DFT results

B3ON2F (No. 4) by r2SCAN => ε_elec from r2SCAN 2.77
GaAl2GeSiAs3 (11-20) surface (No. 160) by RPBE => N adsorption energy (RPBE) 0.60 eV
BaCa2Te3 (P-3m1), (01-14) surface by r²SCAN+rVV10 => ionization potential (IP) 4.63 eV
Li4CdGe2Te2Se5 (No. 9) by derived from HSE06, and from the study of doping limits (r²SCAN+rVV10, against HSE06's band edges) => energy difference between the n-type and p-type doping limits 0.54 eV
Zr3Sn2C2 (R-3m) by r2SCAN => shear modulus G 85 GPa, Young's modulus 211 GPa
YAlSi2 (0001) surface (No. 164) by r2SCAN (remark: on (0001), next to Al and Si) => r2SCAN E_act for surface dissociation of H2 (gas-phase initial state) 0.99 eV, r2SCAN transition-state energy for H2 dissociation 0.99 eV, E_FS(H2 dissociation, adjacent fragments, r²SCAN) 0.31 eV
Ti4Pd20AgAu11In4 (No. 10) by r2SCAN => mean atomic volume 16.1 Å³ per atom
Cs3Cu3Mg2ZnTe6 (Imm2) by HSE06 => calculated E_g 2.18 eV
Sr3Si2C12 (No. 187) by r2SCAN => shear modulus G 78 GPa, Young's modulus 193 GPa
CdInPSe (No. 160) by DD-r²SCANH with spin-orbit coupling => calculated E_g 1.50 eV
La3GaN (No. 63) by r2SCAN => mean atomic volume 25.9 Å³ per atom
anhydrite (CaSO4) (Cmcm) by HSE06 => calculated smallest direct band-gap energy E_g,dir 8.70 eV